DFT results

PBE+D3(BJ) predicts that a two-dimensional (2D) nanosheet of Sn3MgO4 (+1.5% in-plane biaxial strain) has an E(ε) − E(0) of 3.746 meV/atom and an average in-plane stress (tensile positive) of 1.156 N/m. PET-MAD-S 1.6 (machine-learned potential) gives Pb2SSe in C2/m, monoclinic (+3% (001) biaxial strain) an E(ε) − E(0) of 13.65 meV/atom and an average in-plane normal stress (+ tensile, − compressive) of 2.528 GPa. DFT-PBEsol predicts that TaNbO5 in Pmn21 (-3% biaxial strain in the (001) plane) has an E(ε) − E(0) of 27.24 meV/atom and an average in-plane normal stress (+ tensile, − compressive) of -10.45 GPa. MACE-MPA-0+D3(BJ) (machine-learned potential) predicts that 4H-ZnS (+1.6% biaxial strain in (0001), no Poisson relaxation) has an E(ε) − E(0) of 5.659 meV/atom and an average in-plane normal stress (+ tensile, − compressive) of 2.787 GPa.